{"formula": "Hf₂CN₄", "sg": "P3̄m1, #164", "case": "+1% uniaxial strain along [0001]", "xc": "LDA", "computed E_gap [eV]": 2.46}
{"formula": "AuSn", "sg": "Pnma, #62", "xc": "TPSS", "near-Fermi-level density of states (DOS, window half-width ≈ 0.2 eV) [states/eV per atom]": 0.433}
{"formula": "SrCaMgTeO₆", "sg": "Cm, #8", "xc": "PBEsol", "average electronic part of the relative permittivity": 3.794, "long-wavelength refractive index n_∞ averaged over polarisation directions": 1.948}
{"formula": "ScZn₂SbO₆", "sg": "R3, #146", "xc": "r2SCAN+D3(BJ)-ATM", "V/N [Å3/atom]": 11.0}
{"formula": "MoRu₅", "sg": "P6̄2m, #189", "xc": "HSE06", "computed E_gap [eV]": 0.00}
{"formula": "Ga₅N₄P", "sg": "Imm2, #44", "xc": "HSE06", "heat of formation [eV/atom]": -0.40}
{"formula": "fluorite-type CrO₂", "sg": "Fm3̄m, #225", "xc": "RPA@r2SCAN", "heat of formation [eV/atom]": -1.80, "observed": "CrO2 (P42/mnm): formation enthalpy -581.2 kJ/mol"}
{"formula": "Ta₃V₃Se₄", "sg": "Amm2, #38", "xc": "vdW-DF3-opt1", "heat of formation [eV/atom]": -0.50}
{"formula": "AgSc₂AsSe₂", "sg": "I4̄m2, #119", "xc": "PBEsol", "remark": "without LO-TO splitting", "highest-frequency Γ mode without LO–TO splitting [cm⁻¹]": 269}
{"formula": "CsLiZnO₂", "sg": "P3m1, #156", "xc": "PBEsol", "V/N [Å3/atom]": 14.4}
{"formula": "Hf₂Pb₂CGe₃", "sg": "Pmm2, #25", "xc": "PBEsol", "near-Fermi-level density of states (DOS, window half-width ≈ 0.2 eV) [states/eV per atom]": 0.576}
{"formula": "Cr3Si-type Mo₃Al", "xc": "mBEEF", "near-Fermi-level density of states (DOS, window half-width ≈ 0.2 eV) [states/eV per atom]": 0.438}